## dinickel boride (101) in I4/mcm, no. 140, spin-unpolarized
PBE results
surface energy per unit area: 2.25 J/m^2

## orthorhombic chromium monoboride (010)
r2SCAN results
surface energy per unit area: 2.97 J/m^2

## Cd1 Cu2 I4 (101) in I4̄2m, no. 121
optB86b-vdW results
surface energy per unit area: 0.23 J/m^2

## Cr1 N3 Th2 (110) in Immm, no. 71
r2SCAN results
surface energy per unit area: 1.59 J/m^2

## scandium thiophosphate (010) in P1̄, no. 2
r2SCAN+rVV10 results
surface energy per unit area: 0.18 J/m^2

## As1 Ba1 Ru2 Si1 (001) in I4mm, no. 107
r2SCAN results
surface energy per unit area: 0.80 J/m^2

## niobium oxytrichloride (110) in C2/c, no. 15
r2SCAN+rVV10 results
surface energy per unit area: 0.15 J/m^2

## TiN2 in I4/mcm, (110) surface, another cut
PBE results
surface energy per unit area: 1.73 J/m^2

## Be1 K2 O2 (010) in P2₁/c, no. 14
r2SCAN results
surface energy per unit area: 0.28 J/m^2

## H4 Mg1 N2 (110) in I4̄2d, no. 122
r2SCAN+rVV10 results
surface energy per unit area: 0.49 J/m^2

## hexagonal lanthanum oxide (0001) in P3̄m1, no. 164
r2SCAN results
surface energy per unit area: 0.80 J/m^2

## Cu1 Pt1 (102) in P4/mmm, no. 123
PBE results
surface energy per unit area: 1.66 J/m^2

## HfGeO4 in I41/a, (001) surface
r2SCAN results
surface energy per unit area: 1.19 J/m^2

## Pt1 Ra2 (331) in Fm3̄m, no. 225
r2SCAN+rVV10 results
surface energy per unit area: 0.45 J/m^2

## Li2MoO4 in Fd-3m, (100) surface
r2SCAN results
surface energy per unit area: 0.47 J/m^2

## P1 Pt3 Sr1 (201) in P4/nmm, no. 129
r2SCAN results
surface energy per unit area: 0.88 J/m^2

## Ca1 Si2 Th1 (001) in Pmmn, no. 59
r2SCAN+rVV10 results
surface energy per unit area: 0.68 J/m^2

## H1 Li1 Pd1 (100) in P4/mmm, no. 123
r2SCAN results
surface energy per unit area: 1.02 J/m^2

## cerium monotelluride (311) in Fm3̄m, no. 225
PBE results
surface energy per unit area: 0.72 J/m^2

## w-aluminum nitride (112̄0)
r2SCAN+rVV10 results
surface energy per unit area: 2.71 J/m^2

## Er1 Pt2 Si2 (001) in I4/mmm, no. 139
r2SCAN results
surface energy per unit area: 1.61 J/m^2

## As2 Ni4 Y1 (001) in P4₂/mnm, no. 136, spin-unpolarized
r2SCAN results
surface energy per unit area: 1.65 J/m^2

## CsCl-type ruthenium monosilicide (210) in Pm3̄m, no. 221
PBE results
surface energy per unit area: 1.90 J/m^2

## Pd1 Pt2 Ti1 (001) in P4/nmm, no. 129
r2SCAN results
surface energy per unit area: 1.95 J/m^2

## Hf1 Os2 Sc1 (111) in Fm3̄m, no. 225
r2SCAN results
surface energy per unit area: 2.83 J/m^2

## Be1 Cl6 Mg2 (101̄1) in P3̄1m, no. 162
r2SCAN+rVV10 results
surface energy per unit area: 0.18 J/m^2

## Ga1 Lu1 Ni2 (110) in Fm3̄m, no. 225, spin-unpolarized
r2SCAN results
surface energy per unit area: 1.24 J/m^2

## hcp cadmium (0001)
r2SCAN results
surface energy per unit area: 0.30 J/m^2
observed: Cd (phase not stated): mean surface energy 0.675 J/m² (563 to 573 K)

## cesium silver indium chloride double perovskite (110) in Fm3̄m, no. 225
r2SCAN+rVV10 results
surface energy per unit area: 0.33 J/m^2

## F1 O1 Rh1 (010) in Pmn2₁, no. 31
r2SCAN results
surface energy per unit area: 0.71 J/m^2

## cubic perovskite BaMoO₃ (110) in Pm3̄m, no. 221
r2SCAN results
surface energy per unit area: 1.52 J/m^2

## Ir2 K1 Sb2 (001) in I4/mmm, no. 139
r2SCAN results
surface energy per unit area: 0.27 J/m^2